Calculated properties

With DFT-PBE, we obtain for copper aluminum oxide (CuAlO2) [R3m, No. 160] an average vF of 1.238 10⁵ m/s.